Computed values

LaSbO2I2 [Cm] by r2SCAN with spin-orbit coupling => proportion of conduction band edge spin polarization along one axis, r2SCAN meta-GGA 63 %, r2SCAN spin splitting at the conduction band minimum 23 meV, r2SCAN spin splitting at the valence band maximum 123 meV, linear spin-splitting coefficient at the conduction band minimum (r2SCAN) 0.43 eV Å, ΔE_valley (VBM, r2SCAN) 123 meV
BiHg2F5 [Amm2] by r2SCAN with spin-orbit coupling => proportion of conduction band edge spin polarization along one axis, r2SCAN meta-GGA 99 %, r2SCAN spin splitting at the conduction band minimum 14 meV, r2SCAN spin splitting at the valence band maximum 12 meV, Rashba coupling strength α_R at the bottom of the conduction band in r2SCAN 0.20 eV Å, ΔE_valley (VBM, r2SCAN) 12 meV
Ag3TeI [Pc] by r2SCAN with spin-orbit coupling => proportion of conduction band edge spin polarization along one axis, r2SCAN meta-GGA 69 %, r2SCAN spin splitting at the conduction band minimum 32 meV, fraction of the valence-band-edge spin texture along a single axis (r2SCAN) 95 %, r2SCAN spin splitting at the valence band maximum 124 meV, Rashba coupling strength α_R at the bottom of the conduction band in r2SCAN 0.72 eV Å
PbHfO3 [P4mm] by r2SCAN with spin-orbit coupling => proportion of conduction band edge spin polarization along one axis, r2SCAN meta-GGA 50 %, r2SCAN spin splitting at the conduction band minimum 36 meV, fraction of the valence-band-edge spin texture along a single axis (r2SCAN) 85 %, r2SCAN spin splitting at the valence band maximum 7 meV, Rashba coupling strength α_R at the bottom of the conduction band in r2SCAN 0.57 eV Å
Cs2HgO [R3m] by r2SCAN with spin-orbit coupling => proportion of conduction band edge spin polarization along one axis, r2SCAN meta-GGA 94 %, r2SCAN spin splitting at the conduction band minimum 101 meV, r2SCAN spin splitting at the valence band maximum 47 meV, linear spin-splitting coefficient at the conduction band minimum (r2SCAN) 0.71 eV Å, ΔE_valley (VBM, r2SCAN) 47 meV
CaHfO3 [Ima2] by r2SCAN with spin-orbit coupling => proportion of conduction band edge spin polarization along one axis, r2SCAN meta-GGA 56 %, r2SCAN spin splitting at the conduction band minimum 0.000 meV, fraction of the valence-band-edge spin texture along a single axis (r2SCAN) 100 %, r2SCAN spin splitting at the valence band maximum 4 meV, Rashba coupling strength α_R at the bottom of the conduction band in r2SCAN 0.06 eV Å
Nb3TeBr7 [P3m1] by r2SCAN with spin-orbit coupling => proportion of conduction band edge spin polarization along one axis, r2SCAN meta-GGA 77 %, r2SCAN spin splitting at the conduction band minimum 4 meV, fraction of the valence-band-edge spin texture along a single axis (r2SCAN) 64 %, r2SCAN spin splitting at the valence band maximum 4 meV, linear spin-splitting coefficient at the conduction band minimum (r2SCAN) 0.05 eV Å
CsSbTe2 [R3m] by r2SCAN with spin-orbit coupling => proportion of conduction band edge spin polarization along one axis, r2SCAN meta-GGA 50 %, r2SCAN spin splitting at the conduction band minimum 0.000 meV, r2SCAN spin splitting at the valence band maximum 9 meV, Rashba coupling strength α_R at the bottom of the conduction band in r2SCAN 0.07 eV Å, ΔE_valley (VBM, r2SCAN) 9 meV
Cd3In2Te6 [Cm] by r2SCAN with spin-orbit coupling => proportion of conduction band edge spin polarization along one axis, r2SCAN meta-GGA 59 %, r2SCAN spin splitting at the conduction band minimum 12 meV, fraction of the valence-band-edge spin texture along a single axis (r2SCAN) 55 %, r2SCAN spin splitting at the valence band maximum 0.000 meV, Rashba coupling strength α_R at the bottom of the conduction band in r2SCAN 0.73 eV Å